[r2SCAN] MgMo4Ir5 (P4/mmm): DOS at E_F = 0.50 per eV per atom
[r2SCAN] tetragonal EuIrSi3 (I4mm): DOS at E_F = 0.45 per eV per atom
[r2SCAN] tetragonal ScZrIn6 (P4/mmm): DOS at E_F = 0.35 per eV per atom
[r2SCAN] Sc5Mo (Cm): DOS at E_F = 0.70 per eV per atom
[r2SCAN] Y3Ag4Sn2Si2 (Immm): DOS at E_F = 0.23 per eV per atom
[r2SCAN] orthorhombic Gd2CoSn4 (Amm2): DOS at E_F = 0.45 per eV per atom
[r2SCAN] Pd5Au2Zn2 (C2/m): DOS at E_F = 0.35 per eV per atom
[r2SCAN+U] triclinic CsNiTc2O8 (P-1): DOS at E_F = 0.38 per eV per atom
[r2SCAN] trigonal FeTi3S6 (P-31c): DOS at E_F = 0.12 per eV per atom
[r2SCAN] LaIn3 (P63/mmc): DOS at E_F = 0.35 per eV per atom
[r2SCAN] Cs2CaZn3F12 (R-3m): DOS at E_F = 0.27 per eV per atom
[r2SCAN] rhombohedral NiPd3Ga4 (R3): DOS at E_F = 0.28 per eV per atom